MgO (magnesium oxide), (V_O + N_O) complex, charge +1, atom: Mg with 4 O at 1.98 to 2.13 Å and 1 N at 2.03 Å, 2.0 Å from the defect by HSE06 ΔSCF on r2SCAN geometries (remark: such values missed their lab check, which had only other elements; the frozen core may make Mg's shifts 10 to 20% too large) => E_B(Mg 2p) − E_B(Mg 2p, perfect crystal) -0.04 eV